An O atom (bonded to 1 In and 2 Ga; 3.45 Å from the defect) at an O vacancy (charge +2; the missing O was bonded to 2 In and 1 Ga; nearest metals In at 2.3 Å, In at 2.5 Å, Ga at 3.0 Å, In at 3.2 Å and Ga at 3.4 Å) in am-InGaZnO4 was studied in HSE06 on r2SCAN geometries (remark: such values missed their lab check; a learned potential made the glass), where its ¹⁷O quadrupole coupling C_Q (eQV_zz/h) equals 4.29 MHz. Within DFT-r2SCAN, an O atom (bonded to 2 In, 1 Ga and 1 Zn; 3.16 Å from the defect) at interstitial H (charge -1; as a hydroxyl; nearest metals Zn at 2.5 Å, Ga at 2.5 Å, Zn at 2.5 Å, In at 2.6 Å and In at 2.8 Å) in amorphous indium gallium zinc oxide with an atomic ratio of In:Ga:Zn = 3:1:1 (remark: such values missed their lab check; a learned potential made the glass; it may ionize in a larger cell; metals trap two of the electrons, and in HSE06 such forms are almost never as stable as charge +1; includes a lasting rearrangement of the glass) is found to have a ¹⁷O quadrupole coupling C_Q (eQV_zz/h) of 1.55 MHz and an EFG asymmetry parameter η of 0.41. An O atom (bonded to 3 In and 1 Zn; 3.59 Å from the defect) at an O vacancy (charge 0; the missing O was bonded to 2 In and 2 Zn; nearest metals Zn at 1.6 Å, Zn at 1.9 Å, In at 2.1 Å, In at 2.5 Å and Ga at 3.4 Å) in amorphous indium gallium zinc oxide with an atomic ratio of In:Ga:Zn = 2:1:1 was studied in LAK on r2SCAN geometries (remark: such values missed their lab check; a learned potential made the glass), where its ¹⁷O quadrupole coupling C_Q (eQV_zz/h) equals 3.48 MHz. An O atom (bonded to 2 In and 2 Zn; 2.30 Å from the defect) at an O vacancy (charge +2; the missing O was bonded to 1 In and 3 Zn; nearest metals Zn at 2.0 Å, Zn at 2.0 Å, Zn at 2.3 Å, In at 2.4 Å and In at 3.3 Å) in amorphous indium gallium zinc oxide with an atomic ratio of In:Ga:Zn = 1:1:2 was studied in DFT-r2SCAN (remark: such values missed their lab check; a learned potential made the glass; includes a lasting rearrangement of the glass), where its ¹⁷O quadrupole coupling C_Q (eQV_zz/h) equals -2.21 MHz and its EFG asymmetry parameter η equals 0.68. Within r2SCAN with semicore states, an O atom (bonded to 3 Ga at 1.83 to 2.05 Å) in amorphous In-Ga-Zn oxide (In:Ga:Zn = 1:3:6) (defect-free, quenched sample 3) (remark: such values missed their lab check; a learned potential made the glass) is found to have a ¹⁷O quadrupole coupling C_Q (eQV_zz/h) of 5.38 MHz. Within r2SCAN with semicore states, an O atom (bonded to 4 In at 2.15 to 2.42 Å) in amorphous In-Ga-Zn oxide (In:Ga:Zn = 10:1:1) (defect-free, quenched sample 3) (remark: such values missed their lab check; a learned potential made the glass) is found to have a ¹⁷O quadrupole coupling C_Q (eQV_zz/h) of 2.99 MHz. An O atom (bonded to 4 In at 2.13 to 2.31 Å) in amorphous In-Ga oxide (In:Ga = 3:1) (defect-free, quenched sample 3) was studied in DFT-r2SCAN (remark: such values missed their lab check; a learned potential made the glass), where its ¹⁷O quadrupole coupling C_Q (eQV_zz/h) equals 2.76 MHz and its EFG asymmetry parameter η equals 0.27. An O atom (bonded to 1 In and 3 Zn at 1.94 to 2.26 Å) in In-Zn-O in the amorphous phase (In:Zn at. ratio 1:5) (pristine, quenched model 2) was studied in r2SCAN with semicore states (remark: such values missed their lab check; a learned potential made the glass; the sign means little, as η is near 1), where its ¹⁷O quadrupole coupling C_Q (eQV_zz/h) equals -2.56 MHz. An O atom (bonded to 3 In and 1 Zn; 3.44 Å from the defect) at interstitial H (charge -1; as a hydroxyl; nearest metals In at 2.4 Å, Zn at 2.5 Å, In at 2.6 Å, Zn at 2.6 Å and Ga at 3.5 Å) in amorphous indium gallium zinc oxide with an atomic ratio of In:Ga:Zn = 1:1:4 was studied in HSE06 on r2SCAN geometries (remark: such values missed their lab check; a learned potential made the glass; it may ionize in a larger cell; metals trap two of the electrons, and in HSE06 such forms are almost never as stable as charge +1), where its ¹⁷O quadrupole coupling C_Q (eQV_zz/h) equals 2.05 MHz. An O atom (bonded to 2 In and 1 Ga at 1.92 to 2.07 Å) in amorphous indium gallium zinc oxide with an atomic ratio of In:Ga:Zn = 4:1:1 (pristine, quenched model 4) was studied in r2SCAN with semicore states (remark: such values missed their lab check; a learned potential made the glass), where its ¹⁷O quadrupole coupling C_Q (eQV_zz/h) equals 4.44 MHz. An O atom (bonded to 2 In and 1 Ga at 1.83 to 2.12 Å) in amorphous indium gallium zinc oxide with an atomic ratio of In:Ga:Zn = 5:1:3 (pristine, quenched model 2) was studied in DFT-r2SCAN (remark: such values missed their lab check; a learned potential made the glass), where its ¹⁷O quadrupole coupling C_Q (eQV_zz/h) equals 4.79 MHz and its EFG asymmetry parameter η equals 0.15. Within HSE06 on r2SCAN geometries, an O atom (bonded to 3 In; 3.81 Å from the defect) at interstitial H (charge +1; as a hydroxyl; nearest metals In at 2.7 Å, In at 2.8 Å, In at 3.1 Å, In at 3.2 Å and In at 3.2 Å) in am-In2O3 (remark: such values missed their lab check; a learned potential made the glass; includes a lasting rearrangement of the glass) is found to have a ¹⁷O quadrupole coupling C_Q (eQV_zz/h) of 5.54 MHz.